Computed values

Crystal, Symmetry, Case, Functional, CO adsorption energy (RPA) [eV]
CaIr₂GaSi, No. 129, (001)-oriented surface, "RPA, on RPBE's structures", -1.53
elemental ruthenium, No. 225, "(100)-oriented surface, sites: 2", "RPA, on RPBE's structures", -1.61